r2SCAN meta-GGA predicts that Ge on Si's site next to Si on C's site in 4H-SiC (space group P63mc) (remark: Ge_Si–Si_C(+1) can rearrange into a lower defect; Ge_Si–Si_C(0) can rearrange into a lower defect) has a (+1/0) donor level above the valence band of 0.05 eV. r2SCAN with HSE06 band edges predicts that K_Ba in 1:2 ordered perovskite barium magnesium tantalate (2d site at (1/3, 2/3, 0.34)) (remark: further charges may be stable) has a (0/−1) acceptor level above the valence band of 0.70 eV and a (0/−1) acceptor level below the conduction band of 4.16 eV. HSE06 hybrid DFT predicts that the F_O–Ga_Hf complex in ordered Hf0.5Zr0.5O2 (space group Pc) (compositionally ordered alloy) (remark: the host may rearrange around F_O–Ga_Hf(-2)) has a (0/−2) transition level above the valence band of 4.98 eV and a (0/−2) transition level below the conduction band of 0.60 eV. r2SCAN meta-GGA gives the Ba_Hf–Sn_Hf complex in monoclinic hafnium oxide (space group P2_1/c) (remark: the host may rearrange around Ba_Hf–Sn_Hf(+1); a lower state of Ba_Hf–Sn_Hf(+1) may be missing; the host may rearrange around Ba_Hf–Sn_Hf(0)) a (+1/0) donor level above the valence band of 0.11 eV. r2SCAN meta-GGA predicts that the N_S–Ta_Mo complex in 2H-molybdenum disulfide has a (0/−1) acceptor level above the valence band of 0.16 eV and a (−1/−2) double acceptor level above the valence band of 0.60 eV. r2SCAN with HSE06 band edges gives F_O in alpha-lanthanum metaborate (Wyckoff position 8f (0.2, 0.42, 0.5)) a (+1/−1) transition level above the valence band of 5.01 eV and a (+1/−1) transition level below the conduction band of 2.38 eV. HSE06 hybrid DFT predicts that Cd_i in ordered Mg0.5Cd0.5Se (space group P-4m2) (remark: further charges may be stable) has a (+2/+1) double donor level above the valence band of 2.26 eV, a (+2/+1) double donor level below the conduction band of 0.23 eV, a (+1/0) donor level above the valence band of 2.42 eV and a (+1/0) donor level below the conduction band of 0.07 eV. HSE06 hybrid DFT predicts that H_i in ε-silver vanadium oxide has a (+1/0) donor level above the valence band of 1.87 eV and a (+1/0) donor level below the conduction band of 0.03 eV. HSE06 hybrid DFT predicts that Ga_Zn in Ga3N3OZn (space group P1) (1a site at (0.49, 0.5, 0.5)) has a (+1/0) donor level above the valence band of 2.58 eV and a (+1/0) donor level below the conduction band of 0.03 eV. PBE0 gives the N_O–H_i complex in cubic yttrium oxide (remark: the host may rearrange around N_O–H_i(+5); N_O–H_i(+5) may not be converged) a (+5/+4) transition level above the valence band of 1.28 eV. PBE0 gives a vacancy of Ge next to interstitial H in rutile GeO2 (space group P42/mnm) (remark: the host may rearrange around v_Ge–H_i(0); v_Ge–H_i can rearrange into a lower defect) a (0/−2) transition level above the valence band of 1.81 eV. HSE06 hybrid DFT gives Li_Zn in ordered ZnSn0.5Si0.5P2 (space group I-4) (2c (0, 0.5, 0.25)) a (0/−1) acceptor level above the valence band of 0.04 eV and a (0/−1) acceptor level below the conduction band of 1.91 eV. HSE06 hybrid DFT gives V_O in YAP (yttrium orthoaluminate) (4c (0.48, 0.25, 0.58)) (remark: further charges may be stable) a (−1/−2) double acceptor level above the valence band of 6.79 eV and a (−1/−2) double acceptor level below the conduction band of 0.64 eV. HSE06 hybrid DFT predicts that Al on Zn's site in MgHgZn2Se4 (space group I-42m) has a (+1/0) donor level above the valence band of 1.96 eV and a (+1/0) donor level below the conduction band of 0.02 eV. HSE06 hybrid DFT gives V_Pr in P4Pr3Rb3S16 (space group P-1) (Wyckoff 2i, at 0.25 0.47 1.0 in direct coordinates) (remark: 4f levels left out) a (+1/−1) transition level above the valence band of 1.15 eV, a (+1/−1) transition level below the conduction band of 2.12 eV, a (−1/−3) transition level above the valence band of 1.94 eV and a (−1/−3) transition level below the conduction band of 1.33 eV. PBE0 predicts that Ca_Al in 2H-aluminum nitride has a (+1/0) donor level above the valence band of 0.83 eV and a (0/−1) acceptor level above the valence band of 1.40 eV. r2SCAN with HSE06 band edges gives Al_Zn in cubic O8Ti3Zn2 (remark: further charges may be stable) a (+1/0) donor level above the valence band of 4.02 eV and a (+1/0) donor level below the conduction band of 0.39 eV. r2SCAN with HSE06 band edges gives N_O in GeInO3 (space group P-31m) a (0/−1) acceptor level above the valence band of 1.74 eV and a (0/−1) acceptor level below the conduction band of 1.00 eV. r2SCAN+rVV10 with HSE06 band edges predicts that S_i in ordered CdSe0.5S0.5 (space group P-4m2) has a (+1/0) donor level above the valence band of 0.48 eV and a (+1/0) donor level below the conduction band of 1.28 eV. r2SCAN+rVV10 with HSE06 band edges gives Al_Ge in gamma-GeSe4Sr2 a (0/−1) acceptor level above the valence band of 0.68 eV and a (0/−1) acceptor level below the conduction band of 2.02 eV. r2SCAN meta-GGA predicts that O on As's site in zinc-blende AlAs (space group F-43m) has a (+1/0) donor level above the valence band of 1.16 eV and a (0/−1) acceptor level above the valence band of 1.27 eV. HSE06 hybrid DFT predicts that La on Ba's site in BaAu2O4 (space group I41/a) (remark: further charges may be stable) has a (+1/0) donor level above the valence band of 2.52 eV and a (+1/0) donor level below the conduction band of 0.58 eV. r2SCAN with HSE06 band edges predicts that O_S in KS5Ta (space group P2_1/c) (4e Wyckoff site, (x, y, z) = (0.2, 0.22, 0.81)) has a (+1/0) donor level above the valence band of 0.14 eV, a (+1/0) donor level below the conduction band of 2.28 eV, a (0/−2) transition level above the valence band of 1.64 eV and a (0/−2) transition level below the conduction band of 0.78 eV. r2SCAN meta-GGA gives the Ca_Zr–F_O complex in baddeleyite (zirconia) (remark: the host may rearrange around Ca_Zr–F_O(+1)) a (+1/−1) transition level above the valence band of 0.35 eV. HSE06 hybrid DFT gives Si_P in fibrous red phosphorus (Wyckoff 2i, at 0.08 0.42 0.07 in direct coordinates) a (+1/0) donor level above the valence band of 0.91 eV, a (+1/0) donor level below the conduction band of 1.43 eV, a (0/−1) acceptor level above the valence band of 1.29 eV and a (0/−1) acceptor level below the conduction band of 1.05 eV. r2SCAN+rVV10 with HSE06 band edges predicts that B_Se in B2BaSe4 (space group Cccm) (8l Wyckoff site, x = 0.25, y = 0.89, z = 0) (remark: further charges may be stable) has a (+1/0) donor level above the valence band of 1.66 eV, a (+1/0) donor level below the conduction band of 0.88 eV, a (0/−3) transition level above the valence band of 2.50 eV and a (0/−3) transition level below the conduction band of 0.04 eV. HSE06 hybrid DFT predicts that N_S in P-copper(I) tetrathiomolybdate has a (0/−1) acceptor level above the valence band of 0.67 eV and a (0/−1) acceptor level below the conduction band of 1.15 eV. HSE06 hybrid DFT gives H_i in AsPSiZn (space group Cc) a (+1/−1) transition level above the valence band of 1.07 eV and a (+1/−1) transition level below the conduction band of 0.74 eV. HSE06 hybrid DFT predicts that Ge on As's site in As2Se3 (space group Pnma) (site 4c at 0.05 0.25 0.17) (remark: The perfect crystal gains by a distortion that a defect or a carrier set off in another calculation, so it is probably unstable at 0 K, and these numbers are for the undistorted form) has a (+1/−1) transition level above the valence band of 0.56 eV and a (+1/−1) transition level below the conduction band of 0.72 eV. HSE06 hybrid DFT gives Li on Zn's site in HgZn2Se3 (space group Cc) (site 4a at 0.0 0.25 0.51) a (0/−1) acceptor level above the valence band of 0.04 eV and a (0/−1) acceptor level below the conduction band of 1.40 eV. DD-RSH-CAM gives interstitial H in Ba3Sn2P4 (space group P21/c) a (+1/−1) transition level above the valence band of 1.23 eV and a (+1/−1) transition level below the conduction band of 0.20 eV. PBE0 predicts that the F_O–H_i complex in zircon (ZrSiO4) has a (+2/0) transition level above the valence band of 4.35 eV, a (0/−1) acceptor level above the valence band of 6.40 eV and a (−1/−2) double acceptor level above the valence band of 6.59 eV.